Computed values

Calculations on antipolar orthorhombic (Pbca) HfO2 with Ca on 6.25% of the cation sites and Ta on 12.5% of the cation sites (stress-free, one quasi-random Hf26Ta4Ca2O64 cell) with HSE06 on r2SCAN+rVV10 geometries (remark: not checked against measurements) yield a highest occupied electronic level measured from that of the polar Pca2_1 structure, with energies lined up at the anions of 0.13 eV and a lowest unoccupied level relative to that of the polar Pca21 phase, aligned at the anions of -0.14 eV.
With HSE06 on r2SCAN+rVV10 geometries, we obtain for non-polar orthorhombic HfO$_2$ (space group Pbcn) co-doped with 6.25 cat.% Si and 6.25 cat.% Ce (unstressed, disorder represented by a single Hf$_{28}$Si$_2$Ce$_2$O$_{64}$ quasirandom cell) (remark: not checked against measurements) a highest occupied electronic level measured from that of the polar Pca2_1 structure, with energies lined up at the anions of -0.07 eV and a lowest unoccupied level relative to that of the polar Pca21 phase, aligned at the anions of -0.36 eV.
With HSE06 on r2SCAN+rVV10 geometries, we obtain for cation–anion co-doped tetragonal ZrO$_2$ (P42/nmc) with Y on 6.25% of cation sites and Cl on 3.12% of anion sites (unstressed, disorder represented by a single Zr$_{30}$Y$_2$O$_{62}$Cl$_2$ quasirandom cell) (remark: not checked against measurements) a highest occupied electronic level measured from that of the polar Pca2_1 structure, with energies lined up at the anions of 0.32 eV and a lowest unoccupied level relative to that of the polar Pca21 phase, aligned at the anions of 0.09 eV.
With HSE06 on r2SCAN+rVV10 geometries, we obtain for monoclinic (P21/c) ZrO2 with Ca on 6.25% of the cation sites and Mo on 6.25% of the cation sites (stress-free, one quasi-random Zr28Ca2Mo2O64 cell) (remark: not checked against measurements) a highest occupied electronic level measured from that of the polar Pca2_1 structure, with energies lined up at the anions of -0.03 eV and a lowest unoccupied level relative to that of the polar Pca21 phase, aligned at the anions of -0.12 eV.
Calculations on monoclinic P21/c Hf$_{0.5}$Zr$_{0.5}$O$_2$ with 18.8% cation-site Eu doping and 4.69% of O sites vacant for charge compensation (unstressed, disorder represented by a single Hf$_{13}$Zr$_{13}$Eu$_6$O$_{61}$ quasirandom cell) with HSE06 on r2SCAN+rVV10 geometries (remark: not checked against measurements; the polar phase is strongly distorted; a more distorted form of the stress-free polar phase is lower; 4f levels left out) yield a highest occupied electronic level measured from that of the polar Pca2_1 structure, with energies lined up at the anions of -0.05 eV and a lowest unoccupied level relative to that of the polar Pca21 phase, aligned at the anions of -0.08 eV.
Calculations on orthorhombic antipolar Hf$_{0.5}$Zr$_{0.5}$O$_2$ (space group No. 61, Pbca) containing scandium on 6.25% and tungsten on 3.12% of its cation sites (unstressed, disorder represented by a single Zr$_{15}$Hf$_{14}$Sc$_2$WO$_{64}$ quasirandom cell) with HSE06 on r2SCAN+rVV10 geometries (remark: not checked against measurements) yield a highest occupied electronic level measured from that of the polar Pca2_1 structure, with energies lined up at the anions of -0.13 eV and a lowest unoccupied level relative to that of the polar Pca21 phase, aligned at the anions of -0.11 eV.
With HSE06 on r2SCAN+rVV10 geometries, we obtain for the P21/c monoclinic phase of Hf$_{0.5}$Zr$_{0.5}$O$_2$ with Y dopants on 12.5% of cation sites and W co-dopants on 6.25% (unstressed, disorder represented by a single Hf$_{13}$Zr$_{13}$Y$_4$W$_2$O$_{64}$ quasirandom cell) (remark: not checked against measurements) a highest occupied electronic level measured from that of the polar Pca2_1 structure, with energies lined up at the anions of 0.03 eV and a lowest unoccupied level relative to that of the polar Pca21 phase, aligned at the anions of 0.06 eV.
Calculations on monoclinic (P21/c) HfO2 with Sr on 3.12% of the cation sites, compensating vacancies on 1.56% of the O sites and uncompensated vacancies on 1.56% of the O sites (stress-free, one quasi-random Hf31SrO62 cell) with HSE06 on r2SCAN+rVV10 geometries (remark: not checked against measurements) yield a highest occupied electronic level measured from that of the polar Pca2_1 structure, with energies lined up at the anions of 0.81 eV and a lowest unoccupied level relative to that of the polar Pca21 phase, aligned at the anions of 0.19 eV.
With HSE06 on r2SCAN+rVV10 geometries, we obtain for the antipolar Pbca phase of HfO$_2$ with Tm substituted on 12.5% of the cation sites and 3.12% of the O sites vacant for charge compensation (unstressed, disorder represented by a single Hf$_{28}$Tm$_4$O$_{62}$ quasirandom cell) (remark: not checked against measurements; 4f levels left out) a highest occupied electronic level measured from that of the polar Pca2_1 structure, with energies lined up at the anions of -0.08 eV and a lowest unoccupied level relative to that of the polar Pca21 phase, aligned at the anions of -0.05 eV.
With HSE06 on r2SCAN+rVV10 geometries, we obtain for the P21/c monoclinic phase of ZrO$_2$ with Ge dopants on 6.25% of cation sites and Sn co-dopants on 6.25% (unstressed, disorder represented by a single Zr$_{28}$Ge$_2$Sn$_2$O$_{64}$ quasirandom cell) (remark: not checked against measurements) a highest occupied electronic level measured from that of the polar Pca2_1 structure, with energies lined up at the anions of 0.02 eV and a lowest unoccupied level relative to that of the polar Pca21 phase, aligned at the anions of -0.25 eV.
Calculations on P42/nmc tetragonal ZrO$_2$ containing 6.25% scandium and 3.12% tungsten on the metal sites (unstressed, disorder represented by a single Zr$_{29}$Sc$_2$WO$_{64}$ quasirandom cell) with HSE06 on r2SCAN+rVV10 geometries (remark: not checked against measurements) yield a highest occupied electronic level measured from that of the polar Pca2_1 structure, with energies lined up at the anions of -0.18 eV and a lowest unoccupied level relative to that of the polar Pca21 phase, aligned at the anions of 0.15 eV.
With HSE06 on r2SCAN+rVV10 geometries, we obtain for co-substituted antipolar Pbca-HfO$_2$ with Al at a cation fraction of 6.25% and H at an anion fraction of 3.12% (unstressed, disorder represented by a single Hf$_{30}$Al$_2$O$_{62}$H$_2$ quasirandom cell) (remark: not checked against measurements) a highest occupied electronic level measured from that of the polar Pca2_1 structure, with energies lined up at the anions of -0.02 eV and a lowest unoccupied level relative to that of the polar Pca21 phase, aligned at the anions of 0.00 eV.
Calculations on m-phase Hf$_{0.75}$Zr$_{0.25}$O$_2$ (P21/c), uncompensated V_O site fraction 6.25% (unstressed, disorder represented by a single Hf$_{24}$Zr$_8$O$_{60}$ quasirandom cell) with HSE06 on r2SCAN+rVV10 geometries (remark: not checked against measurements) yield a highest occupied electronic level measured from that of the polar Pca2_1 structure, with energies lined up at the anions of -0.16 eV and a lowest unoccupied level relative to that of the polar Pca21 phase, aligned at the anions of -0.17 eV.
With HSE06 on r2SCAN+rVV10 geometries, we obtain for monoclinic P21/c HfO$_2$ with 18.8% cation-site Eu doping and 4.69% of O sites vacant for charge compensation (unstressed, disorder represented by a single Hf$_{26}$Eu$_6$O$_{61}$ quasirandom cell) (remark: not checked against measurements; the polar phase is strongly distorted; a more distorted form of the stress-free polar phase is lower; 4f levels left out) a highest occupied electronic level measured from that of the polar Pca2_1 structure, with energies lined up at the anions of -0.03 eV and a lowest unoccupied level relative to that of the polar Pca21 phase, aligned at the anions of -0.17 eV.
With HSE06 on r2SCAN+rVV10 geometries, we obtain for the tetragonal phase of HfO$_2$ (space group P42/nmc) with N and F substituted on 1.56% and 1.56% of the anion sites, respectively (unstrained Hf$_{32}$O$_{62}$NF supercell) (remark: not checked against measurements) a highest occupied electronic level measured from that of the polar Pca2_1 structure, with energies lined up at the anions of 0.12 eV and a lowest unoccupied level relative to that of the polar Pca21 phase, aligned at the anions of 0.05 eV.
Calculations on monoclinic (P21/c) ZrO$_2$ with N on 3.12% of the anion sites and H on 3.12% of the anion sites (unstrained Zr$_{32}$O$_{60}$N$_2$H$_2$ supercell) with HSE06 on r2SCAN+rVV10 geometries (remark: not checked against measurements) yield a highest occupied electronic level measured from that of the polar Pca2_1 structure, with energies lined up at the anions of -0.08 eV and a lowest unoccupied level relative to that of the polar Pca21 phase, aligned at the anions of -0.16 eV.